First-principles data

A (001) slab of RhAsP (P2_1, no. 4) (t_film = 13.7 Å) was studied in TASK, where its work function Φ equals 4.8 eV.

Within PBEsol, a (100) slab of Ca2Cu2Ga (C2/c, no. 15) (t_film = 13.7 Å) is found to have a work function Φ of 2.6 eV.